DFT results

trigonal Mg₄CdTe₅(101̄0) slab (space group P3m1), outermost layer Mg₃Cd₂Te₅, subsurface Mg₅Te₅, from the bulk band edges; HSE; electron affinity 3.6 eV
monoclinic HgZn₂Se₃ (space group Cc), Hg vacancy; HSE; transition level above valence band (+2/0) 0.29 eV; transition level below conduction band (+2/0) 1.15 eV; transition level above valence band (0/-2) 0.50 eV; transition level below conduction band (0/-2) 0.93 eV
orthorhombic Be₂PN₃ (space group Cmc2₁), Li replacing Be; r2SCAN with HSE06 band edges (remark: further charges may be stable); transition level above valence band (0/-1) 1.37 eV; transition level below conduction band (0/-1) 4.96 eV
orthorhombic FePt₂(1 3 1) slab (space group Cmcm), outermost layer FePt₂, subsurface FePt₂; r²SCAN; work function 5.2 eV
tetragonal Sr₂Bi₂Ti₂OF₂ (space group I4/mmm); r²SCAN; volume 20 Å³ per atom
m-HfO₂, Zr replacing Hf complexed with F replacing O; r²SCAN; lowest energy found relative to the nearest pair (charge +1, 3.57 Å apart) 0.01 eV; lowest energy found relative to the nearest pair (charge +1, 3.73 Å apart) 0.01 eV; lowest energy found relative to the nearest pair (charge +1, 3.92 Å apart) 0.02 eV; lowest energy found relative to the nearest pair (charge +1, 4.28 Å apart) 0.01 eV; lowest energy found relative to the nearest pair (charge +1, 4.52 Å apart) 0.01 eV; lowest energy found relative to the nearest pair (charge +1, 4.77 Å apart) 0.01 eV
B3 AlAs, As vacancy; DD-RSH-CAM; zero phonon line (hole capture at charge 0) 1.59 eV; relaxation energy (hole capture at charge 0) 0.40 eV; mean phonon energy (hole capture at charge 0) 26 meV; lower bound on the Huang Rhys factor (hole capture at charge 0) 15.1; classical barrier to nonradiative capture (hole capture at charge 0) 0.89 eV; emission peak if radiative (hole capture at charge 0) 1.19 eV
B20 PtAl (space group P2₁3), migration of the Al interstitial, path: the easiest; r2SCAN on a learned potential's paths; migration barrier 0.14 eV
monoclinic Cu₂Al₂Te₃S (space group C2), Te vacancy, on the 2a site, fractional coordinates 0, 0.73, 0; HSE (remark: further charges may be stable); transition level above valence band (+2/0) 0.39 eV; transition level below conduction band (+2/0) 1.67 eV; transition level above valence band (0/-1) 1.37 eV; transition level below conduction band (0/-1) 0.69 eV; transition level above valence band (-1/-2) 1.49 eV; transition level below conduction band (-1/-2) 0.57 eV
rhombohedral NaInS₂(101̄1) slab (space group R3̄m), outermost layer half a plane of Na, subsurface S; r²SCAN; outer atoms move out from slab middle (Na) -0.15 Å
La₂Zr₂O₇ pyrochlore, Nb replacing Zr; r2SCAN with HSE06 band edges; unpaired electrons (charge +1) 0.00; unpaired electrons (charge 0) 1; unpaired electrons (charge -1) 0.00; unpaired electrons (charge -2) 1; unpaired electrons (charge -3) 0.00
monoclinic GaAl₇N₈(0 2 1) slab (space group Cm), outermost layer Al₄N₄, subsurface GaAl₃N₄, from the bulk band edges; HSE; electron affinity 1.4 eV
B1 SrSe, Sr vacancy; r2SCAN+rVV10 with HSE06 band edges; unpaired electrons (charge -1) 1; unpaired electrons (charge -2) 0.00
orthorhombic KCuZrSe₃ (space group Cmcm), Al replacing Zr; r2SCAN with HSE06 band edges; transition level above valence band (0/-1) 0.00 eV; transition level below conduction band (0/-1) 1.01 eV
CaAl2Si2-type BaMg₂As₂, interstitial As; r2SCAN+rVV10 with HSE06 band edges (remark: further charges may be stable); unpaired electrons (charge +3) 0.00; unpaired electrons (charge +2) 1; unpaired electrons (charge +1) 0.00; unpaired electrons (charge 0) 1; unpaired electrons (charge -1) 0.00
monoclinic ZrO₂ (space group P2₁/c), Ga replacing Zr complexed with Ca replacing Zr; r²SCAN; lowest energy found relative to the nearest pair (charge -3, 4.56 Å apart) 0.16 eV